{"formula": "Ru₅Co₃Ge₂Si₆", "sg": "#99", "xc": "PBEsol", "ΔE_f [eV per atom]": -0.52}
{"formula": "BaPt₂Zn₂ (1 0 0) surface", "sg": "#139", "case": "6.5 Å film", "xc": "MACE-MPA-0 (machine-learned potential)", "surface energy per unit area [J/m²]": 0.81}
{"formula": "Nb₆VPd (1 0 0) surface", "sg": "#139", "case": "11.4 Å film", "xc": "optB88-vdW", "remark": "doubtful: it includes the strain energy of another functional's geometry", "surface energy per unit area [J/m²]": 2.25}
{"formula": "Sc2ZrIn", "case": "(100) film, about 13 Å thick ({110} on the underlying tetragonal axes)", "xc": "HISS", "computed band gap [eV]": 0.00}
{"formula": "Au₃Ag₂In (112̄0) surface", "sg": "#187", "case": "5.9 Å film", "xc": "PBEsol", "remark": "doubtful: the cells may differ in a second way, such as a distortion that only some of them made, so their differences needn't come from the stated change", "surface energy per unit area [J/m²]": 0.90}
{"formula": "Cd4La3GdPd8", "sg": "R-3m", "xc": "MACE-MPA-0 (machine-learned potential)", "remark": "doubtful: the cell and its end members may not have kept one structure", "excess enthalpy over a mechanical mixture of R3̄m CdLaPd₂ and R3̄m CdGdPd₂ [meV/atom]": 10.84}
{"formula": "Sn₃Ge₂S₂Se₈", "sg": "#8", "xc": "sX-LDA", "computed band gap [eV]": 0.62}
{"formula": "AgIn₂AsTe₂", "sg": "#119", "xc": "vdW-DF-cx", "computed band gap [eV]": 0.00}